formula & space group & system & measured & functional & enthalpy of formation [eV per atom] \\
\hline
monoclinic TiCrO$_3$ & Cc, monoclinic & - & - & r²SCAN+U+rVV10 & -2.76 \\
monoclinic Be$_2$BPN$_4$ & Pc, monoclinic & - & - & r²SCAN & -1.19 \\
orthorhombic ReOsO$_4$ & P2$_1$2$_1$2, orthorhombic & - & - & r²SCAN & -1.35 \\
tetragonal PdF$_4$ (palladium tetrafluoride) & I4$_1$/a, tetragonal & - & - & r²SCAN & -1.27 \\
cubic PaTl$_3$S$_4$ & I-43m, cubic & - & - & r²SCAN+rVV10 & -0.83 \\
Pa2O3Cl4 & C2/m & - & - & r²SCAN+rVV10 & -3.00 \\
orthorhombic NiVTi & Cmcm, orthorhombic & NM calculation & - & r²SCAN & -0.21 \\
tetragonal MoTaTi & I4mm, tetragonal & - & - & r²SCAN & -0.07 \\
cubic Ca$_8$H & Fm-3m, cubic & - & - & r²SCAN & -0.07 \\
rhombohedral IrGa$_3$Se$_3$ & R3m, rhombohedral & - & - & r²SCAN+rVV10 & -0.52 \\
Ru2SbS3 & C2/m & - & - & r²SCAN+rVV10 & -0.56 \\
monoclinic TlLiI$_4$ & C2, monoclinic & - & - & GGA-PBE & -0.59 \\
TbNi2Al5 & Immm & - & - & r²SCAN & -0.61 \\
Sr(N3)2 & C2/c & - & Sr(N3)2 (Fddd): formation enthalpy = 7.2 kJ/mol (298 K) & r²SCAN & -0.19 \\
tetragonal TlFeAs & P4/mmm, tetragonal & - & - & GGA-PBE & -0.02 \\
Ba3Ta2O8 & R-3m & - & - & r²SCAN & -3.23 \\
hexagonal BeBrF & P-62m, hexagonal & - & - & r²SCAN+rVV10 & -2.30 \\
triclinic Cr$_3$F$_8$ & P-1, triclinic & - & - & r²SCAN+U & -2.93 \\
hexagonal Hg$_2$Ba & P6/mmm, hexagonal & - & - & r²SCAN & -0.58 \\
chalcopyrite silver gallium sulfide & I-42d, tetragonal & - & formation enthalpy = -302.8 kJ/mol (298 K, EMF) & r²SCANh & -0.67 \\
orthorhombic Zn$_3$Lu & Cmcm, orthorhombic & - & - & r²SCAN & -0.33 \\
CaB2O4 & C2 & no spin & CaB2O4 (Pbcn): formation enthalpy = -2030.9 kJ/mol (single crystal, 298 K) & r²SCAN & -2.88 \\
tetragonal SnPdSrGe$_2$ & I4mm, tetragonal & - & - & r²SCAN & -0.54 \\
tetragonal Ta$_2$Pb$_2$Ba$_3$O$_{12}$ & P4/mmm, tetragonal & - & - & r²SCAN & -2.48 \\